Computed values

hybrid DFT (HSE06) predicts that Ga3 Zr2 (Cmcm) has a lowest optical phonon frequency at Γ (imaginary shown as negative) of 37.36 cm-1.